Crystal, Symmetry, Functional, Result
cubic In3Si23, "Pm-3n, no. 223", r2SCAN meta-GGA, mean atomic volume 20.3 Å3/atom
trigonal NaFeAlH6, "P312, no. 149", HSE06 hybrid DFT, calculated lowest direct bandgap 3.50 eV